an isolated Pt adatom on strained Cu(110) (in-plane εxx = εyy = −1.5%) was studied in transition-state theory on PBEsol with r2SCAN+rVV10's prefactor (remark: not checked against measurements; the prefactor is assumed, and may be tenfold off), where its single-path rate of place exchange between adatom and surface atom at 25 °C equals 8.5e+07 s⁻¹, its single-path rate of place exchange between adatom and surface atom at 100 °C equals 6.4e+08 s⁻¹, its single-path rate of place exchange between adatom and surface atom at 250 °C equals 6.3e+09 s⁻¹ and its single-path rate of place exchange between adatom and surface atom at 400 °C equals 2.2e+10 s⁻¹.